Simulation summary

LAK on r2SCAN geometries gives an O atom (bonded to 1 In, 1 Ga and 1 Zn at 1.86 to 2.09 Å) in amorphous InGaZnO4 (cooled at 3 K/ps) (defect-free, quenched sample 1) (remark: such values missed their lab check; a learned potential made the glass) a ¹⁷O C_Q of 4.63 MHz.